DFT results

1. MoRu2Al (Fm-3m), Si substituting for Al, 1 in 8: AM05 (remark: doubtful: it includes the strain energy of another functional's geometry) substitution energy E_sub 0.2 eV
2. Si4Ge3C (P-43m), P substituting for Ge, 1 in 12: PBEsol substitution energy E_sub -0.4 eV
3. sodium palladium oxide NaPd₃O₄ (Pm-3n), Hf_Na center, 1 in every 4 substituted: RPBE (remark: doubtful: it includes the strain energy of another functional's geometry) substitution energy E_sub -6.2 eV
4. Zr4CN3 (R-3m), Nb substituting for Zr (next to 3 C and 3 N), 1 in 16: PET-MAD-S 1.6 (machine-learned potential) substitution energy E_sub 1.2 eV
5. indium gallium phosphide InGaP₂ (P3m1), Zn_In center (site 3 of 3), 1 in every 9 substituted: LDA (remark: doubtful: it includes the strain energy of another functional's geometry) substitution energy E_sub 0.3 eV
6. InAlP2 (P3m1), Si substituting for Al, 1 in 9: PBE+D3 (remark: doubtful: it includes the strain energy of another functional's geometry) substitution energy E_sub 1.8 eV
7. titanium nickel silicide TiNiSi₂ (P4/mmm), substitutional vanadium impurity at the titanium site, 1 in every 8 substituted: PBE (remark: doubtful: it includes the strain energy of another functional's geometry) substitution energy E_sub 0.7 eV
8. WMoSi4 (P21/m), Ge substituting for Si (next to 2 Mo, 5 Si and 3 W), 1 in 16: revPBE (remark: doubtful: it includes the strain energy of another functional's geometry) substitution energy E_sub 0.7 eV
9. magnesium oxide MgO, Cl_O center, 1 in every 16 substituted: PBEsol (remark: doubtful) substitution energy E_sub 7.3 eV
10. manganese antimonide MnSb (P6₃/mmc), Ni_Mn center, 1 in every 16 substituted: r2SCAN (remark: doubtful: it includes the strain energy of another functional's geometry) substitution energy E_sub 0.7 eV
11. chalcopyrite CuInTe₂, Sn_In center, 1 in every 8 substituted: MACE-MPA-0 (machine-learned potential) substitution energy E_sub 0.7 eV
12. TiSb2 (I4/mcm), Ge substituting for Sb, 1 in 16: MACE-MPA-0 (machine-learned potential) substitution energy E_sub 0.5 eV
13. Ru4GeSi3 (R3), B substituting for Si, 1 in 12: PBEsol substitution energy E_sub 1.9 eV
14. double perovskite Ba2MgWO6 (Fm-3m), Ta substituting for W, 1 in 4: PBE substitution energy E_sub -0.2 eV
15. S5 Se1 Zn6 (P3m1), In_Zn center (site 5 of 6), 1 in every 18 substituted: PBE (remark: doubtful: it includes the strain energy of another functional's geometry) substitution energy E_sub 1.6 eV
16. VPBr (P63mc), Se substituting for Br, 1 in 8: r2SCAN+rVV10 (remark: doubtful: it includes the strain energy of another functional's geometry) substitution energy E_sub 0.2 eV
17. ZrTiH2 (Pmmm), Hf substituting for Ti, 1 in 8: r2SCAN substitution energy E_sub -0.1 eV
18. Sb2 Se2 Sn1 Te2 (R3m), Al_Sn center, 1 in every 4 substituted: PET-OMat-S (machine-learned potential) (remark: doubtful: it includes the strain energy of another functional's geometry) substitution energy E_sub -0.2 eV
19. ZrNbC2 (R-3m), Ti substituting for Nb, 1 in 7: vdW-DF-cx (remark: doubtful: it includes the strain energy of another functional's geometry) substitution energy E_sub -0.4 eV
20. tungsten nitride WN (P6₃/mmc), Nb_W center (site 2 of 2), 1 in every 16 substituted: PBE substitution energy E_sub -2.1 eV
21. Ir7Pt (Cmmm), Co substituting for Pt, 1 in 4: r2SCAN substitution energy E_sub -0.4 eV
22. Ga2 Se1 Te1 (R3m), Cd_Ga center (next to 1 Ga and 3 Se), 1 in every 14 substituted: PBE+D3(BJ) (remark: doubtful) substitution energy E_sub 0.4 eV
23. ThCr2Si2-type BaRh₂As₂, Pb_As center, 1 in every 10 substituted: PET-OMat-S (machine-learned potential) substitution energy E_sub 1.2 eV
24. Ti-Ni-Sn compound TiNiSn (I-4m2), Cu_Ni center, (001)-oriented, in-plane biaxial strain of +0.75%, 1 of 8 sites doped: MACE-MPA-0+D3(BJ) (machine-learned potential) substitution energy E_sub 0.9 eV